Formula & Theory & Remark & Result \\
\hline
pseudomorphic Nb/Mo(100) & PBEsol & the same calculation in r2SCAN+rVV10 missed its lab check on wetting; the program warned about an electronic state & first-layer binding energy per atom with respect to isolated gas-phase atoms (positive if bound) 8.19 eV \\
pseudomorphic Pb on Zr(0001) & rev-vdW-DF2 & the same calculation in r2SCAN+rVV10 missed its lab check on wetting; the program warned about an electronic state & first-layer binding energy per atom with respect to isolated gas-phase atoms (positive if bound) 3.86 eV \\
pseudomorphic Pt/Hf(0001) & rev-vdW-DF2 & the same calculation in r2SCAN+rVV10 missed its lab check on wetting; the program warned about an electronic state & first-layer binding energy per atom with respect to isolated gas-phase atoms (positive if bound) 7.19 eV \\
pseudomorphic Ni/V(110) & rev-vdW-DF2 & the same calculation in r2SCAN+rVV10 missed its lab check on wetting; the program warned about an electronic state & first-layer binding energy per atom with respect to isolated gas-phase atoms (positive if bound) 5.35 eV \\
coherently strained Pt film on bare TiC(100) & rev-vdW-DF2 & the same calculation in r2SCAN+rVV10 missed its lab check on wetting; the program warned about an electronic state & first-layer binding energy per atom with respect to isolated gas-phase atoms (positive if bound) 5.66 eV \\
pseudomorphic V/Al(110) & rev-vdW-DF2 & the same calculation in r2SCAN+rVV10 missed its lab check on wetting; the program warned about an electronic state & first-layer binding energy per atom with respect to isolated gas-phase atoms (positive if bound) 4.49 eV \\
pseudomorphic V/Mo(110) & rev-vdW-DF2 & the same calculation in r2SCAN+rVV10 missed its lab check on wetting; the program warned about an electronic state & first-layer binding energy per atom with respect to isolated gas-phase atoms (positive if bound) 5.74 eV \\
pseudomorphic Pd on bare TiN(100) & r2SCAN+rVV10 & this method missed its lab check on wetting & first-layer binding energy per atom with respect to isolated gas-phase atoms (positive if bound) 3.69 eV \\
pseudomorphic V/Nb(100) & PBEsol & the same calculation in r2SCAN+rVV10 missed its lab check on wetting; the program warned about an electronic state & first-layer binding energy per atom with respect to isolated gas-phase atoms (positive if bound) 5.80 eV \\
pseudomorphic Nb/Rh(110) & rev-vdW-DF2 & the same calculation in r2SCAN+rVV10 missed its lab check on wetting; the program warned about an electronic state & first-layer binding energy per atom with respect to isolated gas-phase atoms (positive if bound) 7.95 eV \\
pseudomorphic Nb on bare TiC(100) & rev-vdW-DF2 & the same calculation in r2SCAN+rVV10 missed its lab check on wetting; the program warned about an electronic state & first-layer binding energy per atom with respect to isolated gas-phase atoms (positive if bound) 6.83 eV \\
pseudomorphic Co/Rh(110) & r2SCAN+rVV10 & this method missed its lab check on wetting; the slab's magnetism may be an artefact & first-layer binding energy per atom with respect to isolated gas-phase atoms (positive if bound) 5.05 eV; energy per atom for the first ML to go subsurface, under the outermost substrate layer 0.19 eV \\